Simulation summary

When a neutral Be atom on In's site in clean InP(001)-(2×4) in the mixed-dimer model (2.77 nm² cell) is calculated with RPBE//r2SCAN+rVV10 (remark: r2SCAN+rVV10 missed its lab check; includes a rearrangement of the surface), the segregation energy from the sixth atomic layer to the second atomic layer (a fourfold site next to one cation) (negative if favourable) is 0.19 eV.